DFT (r2SCAN) predicts that orthorhombic Ti$_4$PdCu in Cmmm has a quadrupole coupling size (Cu) of 19.8 MHz and a highest NQR line (Cu) of 9.90 MHz.

r2SCAN+rVV10 gives BiCdSe2Br in C2/m a quadrupole coupling size (Br) of 110 MHz and a highest NQR line (Br) of 55.3 MHz.

r2SCAN+rVV10 predicts that rhombohedral BaCaIn₂Cl₆ in R3 has a quadrupole coupling size (Ca) of 0.913 MHz and a highest NQR line (Ca) of 0.196 MHz.

r2SCAN+rVV10 gives monoclinic C$_{21}$H$_{17}$NO in P2$_1$ a quadrupole coupling size (N) of 4.22 MHz and a highest NQR line (N) of 3.28 MHz.

DFT (r2SCAN) gives monoclinic Cu$_6$Ga$_2$Al in C2/m a quadrupole coupling size (Al) of 1.75 MHz and a highest NQR line (Al) of 0.524 MHz.

r2SCAN+rVV10 predicts that monoclinic Cs$_5$BaTaP$_4$ in Cc has a quadrupole coupling size (Ta) of 296 MHz and a highest NQR line (Ta) of 58.6 MHz.

r2SCAN+rVV10 predicts that K2Zr(C2O4)3·2H2O in C2/c has a quadrupole coupling size (Zr) of 17.0 MHz and a highest NQR line (Zr) of 4.88 MHz.

r2SCAN+rVV10 predicts that monoclinic Cd$_2$Sn$_2$Sb$_3$As in C2 has a quadrupole coupling size (As) of 110 MHz and a highest NQR line (As) of 59.6 MHz.

r2SCAN+rVV10 gives tetragonal rubidium tetraphenylborate (C$_{24}$H$_{20}$BRb) in I$\bar{4}$2m a quadrupole coupling size (B) of 0.040 MHz and a highest NQR line (B) of 0.020 MHz.

DFT (r2SCAN) predicts that tetragonal chromium monoboride in I4$_1$/amd has a quadrupole coupling size (B) of 0.072 MHz and a highest NQR line (B) of 0.037 MHz.

DFT (r2SCAN) predicts that tetragonal VZnAl$_2$ in I$\bar{4}$m2 has a quadrupole coupling size (Zn) of 7.22 MHz and a highest NQR line (Zn) of 2.16 MHz.

DFT (r2SCAN) predicts that HfTaCo2 in Cmcm has a quadrupole coupling size (Ta) of 327 MHz, a highest NQR line (Ta) of 66.9 MHz, a field gradient Vzz (Co) of -1.06 ×10²¹ V/m², a field gradient's asymmetry (Co) of 0.83, a quadrupole coupling size (Co) of 10.8 MHz and a highest NQR line (Co) of 2.14 MHz.

DFT (r2SCAN) predicts that rhombohedral Ca$_2$MgN in R$\bar{3}$m has a quadrupole coupling size (Mg) of 1.24 MHz, a highest NQR line (Mg) of 0.372 MHz, a field gradient Vzz (N) of 1.43 ×10²¹ V/m², a field gradient's asymmetry (N) of 0.00, a quadrupole coupling size (N) of 0.706 MHz and a highest NQR line (N) of 0.529 MHz.

r2SCAN+rVV10 gives CsRb2Ag2Cl7 in I4/mmm a quadrupole coupling size (Rb) of 3.74 MHz and a highest NQR line (Rb) of 1.87 MHz.

r2SCAN+U+rVV10 predicts that monoclinic CrSbBr$_6$ in C2 has a quadrupole coupling size (Sb) of 14.2 MHz and a highest NQR line (Sb) of 4.10 MHz.

r2SCAN+rVV10 gives trigonal RbInPaCl$_6$ in P$\bar{3}$1c a quadrupole coupling size (In) of 53.6 MHz, a highest NQR line (In) of 8.94 MHz, a field gradient Vzz (Cl) of 3.85 ×10²¹ V/m², a field gradient's asymmetry (Cl) of 0.56, a quadrupole coupling size (Cl) of 7.60 MHz and a highest NQR line (Cl) of 3.99 MHz.

DFT (r2SCAN) gives triclinic CaEuP$_2$O$_7$ in P$\bar{1}$ a quadrupole coupling size (Eu) of 224 MHz and a highest NQR line (Eu) of 61.0 MHz.

DFT (r2SCAN) gives tetragonal RhGa$_4$Al in I4/mcm a quadrupole coupling size (Al) of 17.9 MHz and a highest NQR line (Al) of 5.36 MHz.

DFT (r2SCAN) gives hexagonal Y$_3$Rh$_2$IrIn$_3$ in P$\bar{6}$2m a quadrupole coupling size (In) of 56.2 MHz and a highest NQR line (In) of 8.66 MHz.

DFT (r2SCAN) predicts that cubic La$_6$Pd$_{13}$Zn$_4$ in Im$\bar{3}$m has a quadrupole coupling size (Zn) of 24.6 MHz and a highest NQR line (Zn) of 7.37 MHz.

DFT (r2SCAN) predicts that tetragonal LaIn$_2$Pb in P4/mmm has a quadrupole coupling size (In) of 179 MHz, a highest NQR line (In) of 29.5 MHz, a field gradient Vzz (Pb) of 48.1 ×10²¹ V/m² and a field gradient's asymmetry (Pb) of 0.00.

DFT (r2SCAN) gives tetragonal Cr$_2$Ni$_9$Pd in P4/mmm a quadrupole coupling size (Pd) of 8.16 MHz and a highest NQR line (Pd) of 2.45 MHz.

r2SCAN+U gives triclinic CsZnVP$_6$O$_{18}$ in P1 a quadrupole coupling size (Zn) of 3.85 MHz, a highest NQR line (Zn) of 1.10 MHz, a field gradient Vzz (V) of 7.25 ×10²¹ V/m², a field gradient's asymmetry (V) of 0.83, a quadrupole coupling size (V) of 9.12 MHz and a highest NQR line (V) of 1.81 MHz.

DFT (r2SCAN) gives orthorhombic LaMg$_2$Ni in Cmcm a quadrupole coupling size (Mg) of 2.88 MHz, a highest NQR line (Mg) of 0.775 MHz, a field gradient Vzz (Ni) of 6.61 ×10²¹ V/m², a field gradient's asymmetry (Ni) of 0.30, a quadrupole coupling size (Ni) of 25.9 MHz and a highest NQR line (Ni) of 13.1 MHz.